Simulation summary

[MACE-MPA-0 (machine-learned potential)] orthorhombic Bi1 In1 Pb1 in Pnma: V/N = 31.1 A^3/atom